diamond cubic Si [Fd-3m], Te-As pair (TeSi–AsSi), spin-polarized, total moment 1 μB at charge state +2 and 0 μB at charge state +1 | HISS + one-dimensional multiphonon theory with HSE06 coupling (remark: it has rearranged away from the named sites; the pair isn't bound at some charges; one vibration describes it poorly; such values missed their lab check badly, and real capture can be far faster) | direct multiphonon-emission cross section for valence-band hole capture at 300 K, q = +1: 9.7e-17 cm²
wurtzite GaN [P63mc], Be on Ga's site next to F on N's site, net spin 1 μB at charge 0 and 0 μB at charge -1 | DD-r²SCAN + one-dimensional multiphonon theory with HSE06 coupling (remark: one charge is never the lowest (negative U); from an extrapolated curve; other routes probably dominate; such values missed their lab check badly, and real capture can be far faster) | direct multiphonon-emission cross section for valence-band hole capture at 300 K, q = -1: 9.1e-23 cm²
wurtzite AlN [P63mc], Be-for-Al substitution (BeAl), spin-polarized, total moment 1 μB at charge state 0 and 0 μB at charge state -1 | DD-r²SCAN + one-dimensional multiphonon theory with HSE06 coupling (remark: from an extrapolated curve; near or past the s-wave limit, so it only shows fast capture; such values missed their lab check badly, and real capture can be far faster) | direct multiphonon-emission cross section for valence-band hole capture at 300 K, q = -1: 1.3e-12 cm²